We ran HSE06@PBE on the (110) face of zinc-blende aluminum monophosphide (film 9.7 angstroms in thickness) and found that its conduction band minimum below the vacuum level is 4.45 eV.
When the (11-20) face of ordered Mg<sub>0.5</sub>Zn<sub>0.5</sub>O (#166) (film 7.5 angstroms in thickness) is calculated with PBE, the conduction band minimum below the vacuum level is 3.86 eV.
Experimentally, SnO (P4/nmm) has an electron affinity of 3.8 eV (printed film about 4 nm thick, UPS). We ran MS2 on a 2D sheet of α-tin(II) oxide (2 layers thick) and found that its conduction band minimum below the vacuum level is 3.78 eV.
We ran PBE+D3 on a 2D sheet of calcium cadmium iodide (CaCdI<sub>4</sub>) (#10) (3 layers thick) and found that its conduction band minimum below the vacuum level is 3.89 eV.
When the (11-20) face of ilmenite-type potassium metaantimonate (film 8.1 angstroms in thickness) is calculated with PBEsol, the conduction band minimum below the vacuum level is 4.08 eV.
When a 2D sheet of 1T-hafnium(IV) selenide (2 layers thick) is calculated with PBE0@PBE, the conduction band minimum below the vacuum level is 4.40 eV.
When the (010) face of orthorhombic distrontium silicide (film 10.3 angstroms in thickness) is calculated with PBE+D3(BJ), the conduction band minimum below the vacuum level is 1.40 eV.
We ran PBE on the (11-20) face of Al<sub>2</sub>NP (#160) (film 7.0 angstroms in thickness) and found that its conduction band minimum below the vacuum level is 3.94 eV.
We ran optB86b-vdW on a sheet of HfS3 (P21/m) (2 layers) and found that its conduction band minimum below the vacuum level is 5.00 eV.
We ran PBEsol on a 2D sheet of Ga<sub>6</sub>Se<sub>3</sub>Te<sub>2</sub>S (remark: doubtful) and found that its conduction band minimum below the vacuum level is 3.86 eV.
We ran PBE+D3(BJ) on a 2D sheet of ordered AlSe<sub>0.5</sub>S<sub>0.5</sub> (#156) (4 layers thick) (remark: doubtful) and found that its conduction band minimum below the vacuum level is 4.13 eV.
When the (100) face of MgTa<sub>2</sub>O<sub>6</sub> (magnesium ditantalate) (#136) (film 9.5 angstroms in thickness) is calculated with HSE06@PBE, the conduction band minimum below the vacuum level is 4.20 eV.
We ran PBEsol on the (010) surface of Sb4SeTe5 (Cm) (8.5 Å film) and found that its conduction band minimum below the vacuum level is 4.11 eV.
We ran PW91 on the (11-20) face of Ga<sub>2</sub>NP (#156) (film 5.3 angstroms in thickness) and found that its conduction band minimum below the vacuum level is 4.37 eV.
When the (11-20) face of Sn<sub>2</sub>CGe (#156) (film 7.9 angstroms in thickness) is calculated with PBEsol, the conduction band minimum below the vacuum level is 4.09 eV.
When a 2D sheet of Tl<sub>2</sub>O (dithallium oxide) (#166) (2 layers thick) is calculated with r2SCAN+rVV10, the conduction band minimum below the vacuum level is 3.93 eV.
When the (100) face of α-LiSiNO (film 10.4 angstroms in thickness) is calculated with rev-vdW-DF2, the conduction band minimum below the vacuum level is 2.67 eV.
We ran PBEsol on the (100) face of perovskite lanthanum scandium oxide (film 11.5 angstroms in thickness) and found that its conduction band minimum below the vacuum level is 2.04 eV.
We ran r2SCAN+D4 on the (100) face of alpha-anhydrous cadmium sulfate (film 16.4 angstroms in thickness) and found that its conduction band minimum below the vacuum level is 4.58 eV.
We ran LAK on a 2D sheet of WMoTeS<sub>3</sub> (remark: doubtful) and found that its conduction band minimum below the vacuum level is 3.25 eV.
In the lab, the (10-10) surface of ZnO (P63mc) shows an electron affinity of 4.6 eV (single crystal, (10-10) face, sputtered and annealed, extrapolated to time zero after annealing, ARUPS). We ran PW91 on the (10-10) face of zincite (zinc monoxide) (film 11.4 angstroms in thickness) and found that its conduction band minimum below the vacuum level is 4.95 eV.
When the (11-20) face of ordered Mg<sub>0.5</sub>Cd<sub>0.5</sub>Te (#160) (film 7.0 angstroms in thickness) is calculated with PBE, the conduction band minimum below the vacuum level is 3.63 eV.
We ran HSE06@PBE on a sheet of 3R-MoSe2 (R3m) (4 layers) (remark: doubtful) and found that its conduction band minimum below the vacuum level is 3.62 eV.
When a 2D sheet of 1T-SnSSe (3 layers thick) is calculated with PBEsol+D3 (remark: doubtful), the conduction band minimum below the vacuum level is 5.58 eV.
We ran PBE on the (001) face of beta-GaAlO<sub>3</sub> (#12) (film 5.6 angstroms in thickness) and found that its conduction band minimum below the vacuum level is 5.34 eV.
When the (11-20) face of Ga<sub>4</sub>AlP<sub>2</sub>As<sub>3</sub> (#160) (film 7.9 angstroms in thickness) is calculated with optB88-vdW, the conduction band minimum below the vacuum level is 4.23 eV.
When the (11-20) surface of ScInN2 (R-3m) (6.5 Å film) is calculated with PBE, the conduction band minimum below the vacuum level is 4.22 eV.
We ran LDA on the (0001) face of Na3As-type trirubidium arsenide (film 5.4 angstroms in thickness) and found that its conduction band minimum below the vacuum level is 2.19 eV.
When the (110) surface of half-Heusler TiCoSb (F-43m) (6.2 Å film) is calculated with r2SCAN, the conduction band minimum below the vacuum level is 4.18 eV.
We ran PBE+D3(BJ) on the (11-20) face of SrBiSbO<sub>6</sub> (#149) (film 8.2 angstroms in thickness) and found that its conduction band minimum below the vacuum level is 5.85 eV.
When a sheet of Be2PI (R3m) (2 layers) is calculated with PBEsol+SOC (remark: doubtful), the conduction band minimum below the vacuum level is 4.74 eV.
We ran PBEsol on the (100) face of ordered Ga<sub>0.2</sub>Al<sub>0.8</sub>Sb (#44) (film 8.7 angstroms in thickness) and found that its conduction band minimum below the vacuum level is 4.19 eV.